Simulation summary

At the HISS level, the (100) surface of Ir4Co5 (space group I4/mmm) (7.7 Å film) shows a net magnetization of 1.6 μB per atom. According to HSE06, FeZn (space group P4/mmm, No. 123) has a net magnetization of 1.4 μB per atom. At the PBEsol level, DyCuSb2(100) surface (space group P4/nmm, No. 129) (4.3 Å thick film) shows a net magnetization of 1.1 μB per atom. According to PBEsol, CsCeS2 (space group R-3m, No. 166) has a net magnetization of 0.2 μB per atom.